DFT results

bare (110) face of tungsten, bis(diethylamino)silane adsorbed on a full inhibitor layer of (dimethylamino)trimethylsilane (bound by SiMe3(NMe2) → SiC5H14N* + ½ H2; 2.0 per nm²), less one molecule per cell,, 1.48 nm² periodic slab model by r²SCAN+rVV10 (remark: not checked against measurements) → energy of molecular adsorption, with negative values meaning bound -3.65 eV
a-SiO₂ slab with 4.1 surface OH per nm², MoO2Br2 adsorbed on a full inhibitor layer of bis(dimethylamino)dimethylsilane (bound by SiMe2(NMe2)2 + H* → SiC4H12N* + C2H7N; 2.1 per nm²), 1.45 nm² periodic slab model by r²SCAN+rVV10 (remark: not checked against measurements; one patch of a glass that a learned potential made; the slab has a lower form) → energy of molecular adsorption, with negative values meaning bound -0.86 eV
bare (0001) face of ruthenium, (diisopropylamino)silane adsorbed on a full inhibitor layer of aniline (bound by aniline → C6H6N* + ½ H2; 1.9 per nm²), less one molecule per cell,, 1.57 nm² periodic slab model by r²SCAN+rVV10 (remark: not checked against measurements) → energy of molecular adsorption, with negative values meaning bound -3.83 eV
a-Si₃N₄ surface bearing 4.3 NH₂ groups and 4.3 NH groups per nm², MoCl5 adsorbed on a full inhibitor layer of acetic acid (bound by AcOH + NH2* → C2H3O2* + NH3; 4.3 per nm²), 1.16 nm² periodic slab model by rev-vdW-DF2//r²SCAN+rVV10 (remark: not checked against measurements; one patch of a glass that a learned potential made; the slab has a lower form) → energy of molecular adsorption, with negative values meaning bound -0.73 eV
amorphous HfO2 with 6.7 OH per nm², HfI4 adsorbed on a full inhibitor layer of ethanol (bound by EtOH + OH* → C2H5O* + H2O; 5.9 per nm²), less one molecule per cell,, 1.19 nm² cell by HSE06-D3(BJ)//r²SCAN+rVV10 (remark: not checked against measurements; one patch of a glass that a learned potential made) → energy of molecular adsorption, with negative values meaning bound -1.18 eV
TiN (100), bare, bis(ethylcyclopentadienyl)ruthenium adsorbed on a full inhibitor layer of hexanethiol (bound by HexSH → C6H13S* + ½ H2; 5.6 per nm²), 1.78 nm² periodic slab model by optB88-vdW//r²SCAN+rVV10 (remark: not checked against measurements; its electronic state is in doubt) → energy of molecular adsorption, with negative values meaning bound -0.66 eV
a-Al₂O₃ slab with 7.2 surface OH per nm², H2O adsorbed on a full inhibitor layer of acetic acid (bound by AcOH + OH* → C2H3O2* + H2O; 5.4 per nm²), 1.11 nm² periodic slab model by ωB97M-V//r²SCAN+rVV10 (remark: r2SCAN+rVV10 missed its lab check on layers' densities and losses; one patch of a glass that a learned potential made; the slab has a lower form) → energy of molecular adsorption, with negative values meaning bound -0.95 eV